Simulation summary

Mg2Ta2O7 [C2/m], -1.5% uniaxial strain along [100], other dimensions held
functional: GGA-PBEsol
onset of the high-absorption region (α ≥ 10/μm): 4.517 eV
reflectance R at λ = 589 nm: 11.93 %
refractive index n (λ = 589 nm): 2.055
extinction coefficient at 589 nm: 0.000
refractive index n (λ = 193 nm): 2.442
extinction coefficient at 193 nm: 0.694

In3Al2P3As2 [Cm]
functional: HSE
onset of the high-absorption region (α ≥ 10/μm): 2.898 eV
reflectance R at λ = 589 nm: 29.56 %
refractive index n (λ = 589 nm): 3.382
extinction coefficient at 589 nm: 0.064
refractive index n (λ = 193 nm): 1.689
extinction coefficient at 193 nm: 2.781

InAl5As4P2 [P3m1], under 2 GPa
functional: r²SCAN
onset of the high-absorption region (α ≥ 10/μm): 3.216 eV
reflectance R at λ = 589 nm: 27.50 %
refractive index n (λ = 589 nm): 3.205
extinction coefficient at 589 nm: 0.000
refractive index n (λ = 193 nm): 1.569
extinction coefficient at 193 nm: 2.858

Cs3SF [Pm-3m], using the Rb3SF cell parameters
functional: HSE
onset of the high-absorption region (α ≥ 10/μm): 3.891 eV
reflectance R at λ = 589 nm: 10.62 %
refractive index n (λ = 589 nm): 1.966
extinction coefficient at 589 nm: 0.000
refractive index n (λ = 193 nm): 1.320
extinction coefficient at 193 nm: 0.730

MnGaNO [Pca21]
functional: AM05
remark: not the ground state
onset of the high-absorption region (α ≥ 10/μm): 3.266 eV
reflectance R at λ = 589 nm: 18.22 %
extinction coefficient at 589 nm: 0.198
refractive index n (λ = 193 nm): 2.142
extinction coefficient at 193 nm: 1.188

BeMnS2 [I-42d], under 4.5 GPa
functional: r²SCAN
onset of the high-absorption region (α ≥ 10/μm): 2.926 eV
reflectance R at λ = 589 nm: 21.34 %
refractive index n (λ = 589 nm): 2.717
extinction coefficient at 589 nm: 0.000
refractive index n (λ = 193 nm): 2.441
extinction coefficient at 193 nm: 1.377

AgGaSO [P1], ordered, space group P1, 55% unlike pairs
functional: GW (G0W0@r2SCAN)
remark: doubtful: a label or description may not fit the structure that was computed
onset of the high-absorption region (α ≥ 10/μm): 3.669 eV
reflectance R at λ = 589 nm: 17.20 %
refractive index n (λ = 589 nm): 2.417
extinction coefficient at 589 nm: 0.002
refractive index n (λ = 193 nm): 2.378
extinction coefficient at 193 nm: 1.134

AuGaSe2 [P42/m]
functional: M06-SX
onset of the high-absorption region (α ≥ 10/μm): 4.270 eV
reflectance R at λ = 589 nm: 15.82 %
refractive index n (λ = 589 nm): 2.321
extinction coefficient at 589 nm: 0.000
refractive index n (λ = 193 nm): 2.689
extinction coefficient at 193 nm: 1.444